Compound, Symmetry, Case, Functional, Calculated band gap [eV], lab value
ordered In0.5Ga0.5P, P3m1, +5.4% [1-100]/[11-20] shear strain, GW (G₀W₀@PBEsol), 1.14, unstrained In0.5Ga0.5P (phase not stated): band gap = 1.8 eV